Task: estimate the LDA result for cubic CaIn3 (Pm-3m, cubic).
Answer: lowest Γ-point phonon frequency excluding acoustic modes (imaginary reported as negative) 78.01 1/cm

Q: What does vdW-DF give for monoclinic Hf2TaWS4Se4 (C2/m, monoclinic)?
A: The N(E) within ~0.4 eV of E_F is 0.469 states/eV per atom.

Task: estimate the HSE06+D3(BJ) result for monoclinic ScSb2Se2S2Br (C2/m, monoclinic) (+2% uniaxial strain along [010], other dimensions held).
Answer: calculated E_gap 1.78 eV

Task: estimate the LDA result for tetragonal Hf3VCN3 (I4mm, tetragonal) (remark: not the ground state).
Answer: magnetic moment per atom 0.06 μB/atom

Q: What does PET-OMat-S (machine-learned potential) give for WNb2C3 (Amm2)?
A: The average volume per atom is 11.3 A^3/atom.

Task: estimate the r2SCAN+SOC result for HfW2VC4 (P4/mmm).
Answer: N(E) within ~0.2 eV of E_F 0.442 states/eV per atom

Task: estimate the PET-MAD-S 1.6 (machine-learned potential) result for Cu2CdPbS4 (I-42m).
Answer: elastic stiffness coefficient c44 30.50 GPa, Poisson's ratio ν_H in the Hill approximation 0.353, polycrystalline longitudinal sound velocity 4.221 km s⁻¹, polycrystalline shear wave velocity 2.012 km s⁻¹ and Θ_D (elastic) 240.2 K

Task: estimate the r²SCAN result for tetragonal ScPt5Al2 (I4/mmm, tetragonal) (remark: without LO-TO splitting).
Answer: top zone-centre optical mode 362 1/cm

Q: What does LDA give for trigonal RuNi2Al3 (P-3m1, trigonal)?
A: The average volume per atom is 12.0 A^3/atom.

Task: estimate the GGA-PBEsol result for monoclinic K2HSBr (P2_1/m, monoclinic).
Answer: static k value 6.0

Task: estimate the GGA-PBEsol result for LuMo5 (P4/mmm).
Answer: N(E) within ~0.2 eV of E_F 0.744 states/eV per atom

Q: What does r²SCAN give for orthorhombic Sr3PdAs4 (Immm, orthorhombic) (+1.2% biaxial strain in the (001) plane)?
A: The N(E) within ~0.2 eV of E_F is 0.226 states/eV per atom, the elastic strain energy is 2.283 meV/atom and the mean biaxial stress (tension positive) is 1.111 GPa.